Calculated properties

Compound, Space group, Theory, Result
Li2Mg2SiTeS4, Imm2, r2SCAN, formation energy -1.24 eV/atom
PtK₂P₂, "Cmcm, orthorhombic", r²SCAN+rVV10, shear modulus 14 GPa; Young's modulus 36 GPa
TaO₅As, "Pca2₁, orthorhombic", r2SCAN, density 5.29 g/cm³; energy above competing phases -56 meV/atom; cohesive energy 5.76 eV/atom
LiTl11Pa4F32, Amm2, PBE0, volume 19.1 Å³/atom